compound	symmetry	case	method	remark	result
In₂Se	P3̄m1, No. 164	on the lattice of In2Te	HSEsol+SOC	doubtful	mean Fermi velocity 5.256 10⁵ m/s
AlZnAgSc	F4̄3m, No. 216	+1% biaxial strain in the (001) plane	r²SCAN	-	mean Fermi velocity 8.380 10⁵ m/s; energy relative to the unstrained cell 0.563 meV/atom; mean in-plane stress, positive in tension 0.719 GPa
ScCd₂Ge	P4/mmm, No. 123	-	r²SCAN	doubtful	mean Fermi velocity 7.427 10⁵ m/s
L1₂-ordered AgPt₃	-	-	r2SCAN+SOC	doubtful	mean Fermi velocity 3.592 10⁵ m/s
PtTe₃	P4/mmm, No. 123	-	AM05	doubtful	mean Fermi velocity 9.657 10⁵ m/s
ordered MgGe₀.₅Si₀.₅	Amm2, No. 38	-	LDA	doubtful	mean Fermi velocity 7.567 10⁵ m/s
RhSrP	P6̄m2, No. 187	-	HSE	doubtful	mean Fermi velocity 4.071 10⁵ m/s
Zr3Mg	Pmmm	on the lattice of Zr3Zn	optB86b-vdW	doubtful	mean Fermi velocity 2.996 10⁵ m/s
Au3Cu	Pm-3m	-	LDA (VWN)	-	mean Fermi velocity 8.190 10⁵ m/s
InAg₂Ca	P4/mmm, No. 123	-	vdW-DF-cx	doubtful	mean Fermi velocity 7.544 10⁵ m/s
TiSi	P4/mmm, No. 123	-	MS2	-	mean Fermi velocity 5.165 10⁵ m/s
LaTi2Zn	P4/mmm	-	HSE	-	mean Fermi velocity 3.187 10⁵ m/s
RuMoV₂	Fm3̄m, No. 225	on the lattice of Nb2MoRu	LDA	doubtful	mean Fermi velocity 2.436 10⁵ m/s
Ga2SbSe	P4/mmm	-	r²SCAN	doubtful	mean Fermi velocity 9.643 10⁵ m/s
Ag₃Pd	I4/mmm, No. 139	-	GGA-PBEsol	doubtful	mean Fermi velocity 10.23 10⁵ m/s
GaCu₂Si	P4/mmm, No. 123	-	HSE	doubtful	mean Fermi velocity 9.672 10⁵ m/s
TaPd2	Immm	+3.6% biaxial strain in the (001) plane	optPBE-vdW	-	mean Fermi velocity 4.665 10⁵ m/s; energy relative to the unstrained cell 41.98 meV/atom; mean in-plane stress, positive in tension 11.14 GPa
In	I4/mmm	-	AM05	-	mean Fermi velocity 15.32 10⁵ m/s
SnCa₃	Pm3̄m, No. 221	-	r2SCAN+SOC	doubtful	mean Fermi velocity 1.734 10⁵ m/s
TiNbRu2	Fm-3m	-	LDA	-	mean Fermi velocity 3.269 10⁵ m/s; shear modulus (Hill average) 72.87 GPa; Young's modulus (Hill average) 199.8 GPa; elastic constant C11 335.3 GPa; elastic constant C12 220.2 GPa; elastic constant C44 85.32 GPa